{"compound": "gas-phase ligand exchange Sb(N(CH3)2)3 + Zn(C2H5)2 → Sb(N(CH3)2)2(C2H5) + Zn(N(CH3)2)(C2H5)", "method": "ωB97X-D3(BJ)", "Sb-N distance (reacting bond in the first reactant) [Å]": 2.01, "Sb-N Mayer bond order (reacting bond in the first reactant)": 0.89, "Hirshfeld charge on the Sb in the first reactant [e]": 0.45, "Zn-C distance (reacting bond in the second reactant) [Å]": 1.96, "Zn-C Mayer bond order (reacting bond in the second reactant)": 0.97, "Hirshfeld charge on the Zn in the second reactant [e]": 0.48}